Calculated properties

Within PBE, chalcopyrite MgSiP2 (space group I-42d) (+1.6% uniaxial strain along [001], other dimensions held) is found to have a hole mass (harmonic mean over directions) of 0.341 m_e, an energy relative to the unstrained cell of 1.264 meV/atom and a uniaxial stress, positive in tension of 1.291 GPa. Within optB88-vdW, RbCsClI (space group P4mm, no. 99) (remark: doubtful) is found to have a hole mass (harmonic mean over directions) of 1.381 m_e. Within PBE, LuYO3 (space group P3m1, no. 156) is found to have a hole mass (harmonic mean over directions) of 0.885 m_e. Within PBE, HfZrPb2O6 (space group P4/mmm, no. 123) (at p = 9 GPa) (remark: doubtful) is found to have a hole mass (harmonic mean over directions) of 0.463 m_e. Within PBE+D3(BJ), jadeite (AlNaSi2O6) (space group C2/c, no. 15) (+1.5% biaxial strain parallel to (001)) is found to have a hole mass (harmonic mean over directions) of 2.567 m_e. Within GLLB-SC, erniggliite (Tl2As2SnS6) (-1.2% biaxial strain parallel to (0001)) is found to have a hole mass (harmonic mean over directions) of 0.856 m_e. WMoS2Se2 (space group P3m1) (+2% uniaxial strain along [11-20]) was studied in LDA, where its hole mass (harmonic mean over directions) equals 0.719 m_e, its energy relative to the unstrained cell equals 4.590 meV/atom and its uniaxial stress, positive in tension equals 3.918 GPa. ordered Si0.25Ge0.75C (space group P-43m, no. 215) was studied in r²SCAN+D3(BJ), where its hole mass (harmonic mean over directions) equals 0.432 m_e. Within mBJ, NbTaLi2O6 (space group P4/m, no. 83) (remark: doubtful) is found to have a hole mass (harmonic mean over directions) of 1.957 m_e. NbTa3N4O4 (space group Cm, no. 8) was studied in PBEsol, where its hole mass (harmonic mean over directions) equals 1.078 m_e. alpha-sodium disulfide was studied in PBE+D3(BJ), where its hole mass (harmonic mean over directions) equals 1.066 m_e. A 2D form of ordered W0.5Mo0.5O3 was studied in revTPSS, where its hole mass (harmonic mean over directions) equals 1.190 m_e. berlinite (aluminum phosphate) (space group P3121, no. 152) (+3% uniaxial strain parallel to [11-20]) was studied in GLLB-SC (remark: doubtful), where its hole mass (harmonic mean over directions) equals 5.094 m_e. Within PBE+D3(BJ), Cd3SSe2 (space group R3) (+3% biaxial strain in the (0001) plane) is found to have a hole mass (harmonic mean over directions) of 0.208 m_e. ordered Ge0.25Si0.75C (space group Cm, no. 8) was studied in PW91, where its hole mass (harmonic mean over directions) equals 0.643 m_e. Within r²SCAN+D3(BJ), CdSnO2 (space group P4mm, no. 99) is found to have a hole mass (harmonic mean over directions) of 0.778 m_e. Within PBEsol, ordered CdS0.5Se0.5 (space group Pm, no. 6) is found to have a hole mass (harmonic mean over directions) of 0.234 m_e. Bi2InGaO6 (space group P-6m2) (at 6 GPa) was studied in PBE, where its hole mass (harmonic mean over directions) equals 1.317 m_e. Within PBEsol, CdGeTi2O6 (space group R3, no. 146) is found to have a hole mass (harmonic mean over directions) of 3.181 m_e. WSSe (space group P3m1, no. 156) (+2.4% biaxial strain parallel to (0001)) was studied in rev-vdW-DF2, where its hole mass (harmonic mean over directions) equals 0.779 m_e, its energy relative to the unstrained cell equals 17.11 meV/atom and its mean in-plane stress, positive in tension equals 5.646 GPa. Ge2Sc2S2Te3 (space group Cm, no. 8) (at p = 1.5 GPa) was studied in WC, where its hole mass (harmonic mean over directions) equals 0.365 m_e. Within PW91, BaNCTeCl (space group P21/m, no. 11) (+1.2% biaxial strain parallel to (100)) (remark: doubtful) is found to have a hole mass (harmonic mean over directions) of 1.711 m_e. AlBN2 (space group P3m1, no. 156) ((0001) in-plane biaxial strain of +3%, no out-of-plane cell relaxation) was studied in PBEsol, where its hole mass (harmonic mean over directions) equals 0.840 m_e, its energy relative to the unstrained cell equals 26.69 meV/atom and its mean in-plane stress, positive in tension equals 16.38 GPa. Within PBEsol, rhodium trifluoride (space group R-3c, no. 167) is found to have a hole mass (harmonic mean over directions) of 2.675 m_e. CdI2-type vanadium(II) chloride was studied in PBE+D3(BJ) (remark: not the ground state; doubtful), where its hole mass (harmonic mean over directions) equals 5.958 m_e. Within PBEsol, BiMgSbSe4 (space group C2/m, no. 12) (under uniaxial strain of +2% in the [100] direction, other dimensions fixed) (remark: doubtful: the differences between the cells may be largely numerical noise or rounding) is found to have a hole mass (harmonic mean over directions) of 0.750 m_e. Within PBE+D3, thortveitite-type indium germanate (+2.4% uniaxial strain parallel to [001]) is found to have a hole mass (harmonic mean over directions) of 1.397 m_e. Within rSCAN, ordered In0.4Ga0.6N (space group C2, no. 5) is found to have a hole mass (harmonic mean over directions) of 0.293 m_e. AlGa2InS6 (space group Cm, no. 8) was studied in PBEsol (remark: doubtful), where its hole mass (harmonic mean over directions) equals 0.977 m_e. Within TPSS, yttrium borate (space group Pm-3m, no. 221) is found to have a hole mass (harmonic mean over directions) of 0.704 m_e. Al4PAs3 (space group Pmm2) (+2% biaxial strain in the (001) plane) was studied in PBEsol+D3(BJ), where its hole mass (harmonic mean over directions) equals 0.257 m_e, its energy relative to the unstrained cell equals 5.827 meV/atom and its mean in-plane stress, positive in tension equals 2.121 GPa. Within PBEsol, ZrSiN2O (space group Cc, no. 9) (remark: doubtful) is found to have a hole mass (harmonic mean over directions) of 1.907 m_e.